| Crystal | System | Theory | Remark | Result |
|---|---|---|---|---|
| rhombohedral-stacked bilayer BN (Ab Bc from bottom to top) | sites lettered from the bottom, anions in capitals | r2SCAN+rVV10 | not checked against measurements | mean electrostatic potential at the upper layer's atoms minus the lower's 112.5 mV; electron transfer from the lower layer to the upper -3.00 ×10¹² cm⁻² |
| bilayer WSi2N4 in the parallel AbBcBbA BcCaCcB configuration | sites lettered from the bottom, anions in capitals | HSE06 on r2SCAN+rVV10 geometries | not checked against measurements | mean electrostatic potential at the upper layer's atoms minus the lower's 126.1 mV |
| AbC/AcB structure of antiparallel (AP) bilayer SnS2 | under a vertical pressure of 2 GPa, sites lettered from the bottom, anions in capitals | rev-vdW-DF2 with spin-orbit coupling | not checked against measurements | mean electrostatic potential at the upper layer's atoms minus the lower's 41.2 mV |
| AbC/AcB structure of antiparallel (AP) bilayer SnSe2 | at +2% biaxial strain, sites lettered from the bottom, anions in capitals | HSE06 on r2SCAN+rVV10 geometries | not checked against measurements | mean electrostatic potential at the upper layer's atoms minus the lower's 21.1 mV |
| an antiparallel bilayer of HfSe2 in AbC AcB stacking | under a vertical pressure of 2 GPa, sites lettered from the bottom, anions in capitals | rev-vdW-DF2 with spin-orbit coupling | not checked against measurements | mean electrostatic potential at the upper layer's atoms minus the lower's 80.2 mV |
| an antiparallel bilayer of PtSe2 in AbC AcB stacking | at +2% biaxial strain, sites lettered from the bottom, anions in capitals | rev-vdW-DF2 with spin-orbit coupling | not checked against measurements | mean electrostatic potential at the upper layer's atoms minus the lower's 74.8 mV |
| bilayer α-In2Se3 with AcBbA BcCaB stacking (tetrahedral sides facing each other) | under a vertical pressure of 1 GPa, sites lettered from the bottom, anions in capitals | rev-vdW-DF2 with spin-orbit coupling | not checked against measurements; a layer's own planes slip at some shifts, so it may keep its form only by symmetry | mean electrostatic potential at the upper layer's atoms minus the lower's -14.5 mV |
| AbC/AcB structure of antiparallel (AP) bilayer ZrSe2 | at +2% biaxial strain, sites lettered from the bottom, anions in capitals | rev-vdW-DF2 with spin-orbit coupling | not checked against measurements | mean electrostatic potential at the upper layer's atoms minus the lower's 58.8 mV |
| parallel-aligned InSe homobilayer with AbbA-BccB stacking order | under a vertical pressure of 4 GPa, sites lettered from the bottom, anions in capitals | rev-vdW-DF2 with spin-orbit coupling | not checked against measurements | mean electrostatic potential at the upper layer's atoms minus the lower's -13.9 mV |
| an antiparallel bilayer of PtS2 in AbC AcB stacking | at -4% biaxial strain, sites lettered from the bottom, anions in capitals | HSE06 on r2SCAN+rVV10 geometries | not checked against measurements | mean electrostatic potential at the upper layer's atoms minus the lower's 67.4 mV |
| rhombohedral-stacked MoS2 bilayer in the AbA BcB configuration | sites lettered from the bottom, anions in capitals | r2SCAN+rVV10 | not checked against measurements | mean electrostatic potential at the upper layer's atoms minus the lower's -53.0 mV; electron transfer from the lower layer to the upper 1.70 ×10¹² cm⁻² |
| AbC/AcB structure of antiparallel (AP) bilayer HfS2 | under a vertical pressure of 1 GPa, sites lettered from the bottom, anions in capitals | rev-vdW-DF2 with spin-orbit coupling | not checked against measurements | mean electrostatic potential at the upper layer's atoms minus the lower's 39.5 mV |